* orthorhombic YAu₃ intermetallic [Pmmn], (001) surface plane, 15.3 Å thick: PBEsol surface energy 1.43 J/m2
* hexagonal V₅Cr intermetallic [P6₃/mmc], (101̄0) surface plane, 8.5 Å thick: HSE12s (remark: doubtful: it includes the strain energy of another functional's geometry) surface energy 2.94 J/m2
* tetragonal Pt₅Ag intermetallic [P4/mmm], (110) surface plane, 5.9 Å thick: r²SCAN surface energy 1.92 J/m2
* hexagonal Ti₆BP₂ [P6̄2m], (101̄0) surface plane, 22.6 Å thick: HSE06 (remark: doubtful: it includes the strain energy of another functional's geometry) surface energy 2.53 J/m2
* Mn3Sn [P63/mmc], (0001) surface, 4.2 Å film: PET-OMat-S (machine-learned potential) surface energy 1.20 J/m2
* monoclinic ZrTa₈Nb₂ intermetallic [C2/m], (001) surface plane, 14.3 Å thick: r²SCAN surface energy 2.65 J/m2
* monoclinic Co₂Pt intermetallic [C2/m], (100) surface plane, 11.6 Å thick: EAM (force field) surface energy 2.78 J/m2
* monoclinic barium silicide (BaSi₂) [C2/m], (010) surface plane, 6.3 Å thick: PBEsol surface energy 0.66 J/m2
* monoclinic Hf₂PtGa₂ intermetallic [C2/m], (100) surface plane, 9.0 Å thick: r²SCAN surface energy 1.96 J/m2
* trigonal Ba₆Pd₂Zn intermetallic [P3̄1m], (112̄0) surface plane, 15.7 Å thick: MACE-MPA-0 (machine-learned potential) surface energy 0.32 J/m2
* monoclinic titanium selenide (Ti₂Se) [C2/m], (100) surface plane, 13.7 Å thick: LDA (remark: doubtful: it includes the strain energy of another functional's geometry) surface energy 1.08 J/m2
* W3Mo2 [Fmmm], (010) surface, 8.9 Å film: r²SCAN+rVV10 (remark: doubtful: it includes the strain energy of another functional's geometry) surface energy 3.68 J/m2
* perovskite scandium chromite, (001) surface plane, 5.0 Å thick: HISS (remark: not the ground state; doubtful: it includes the strain energy of another functional's geometry) surface energy 1.92 J/m2
* orthorhombic CaZnSn intermetallic [Pnma], (001) surface plane, 11.9 Å thick: MACE-MPA-0 (machine-learned potential) surface energy 0.80 J/m2
* monoclinic MnCoPt₂Ni₂ intermetallic [P2/m], (110) surface plane, 13.7 Å thick: LDA (remark: doubtful: it includes the strain energy of another functional's geometry) surface energy 2.84 J/m2
* orthorhombic titanium cobalt phosphide (TiCoP) [Pnma], (010) surface plane, 3.5 Å thick: r²SCAN+rVV10 surface energy 2.88 J/m2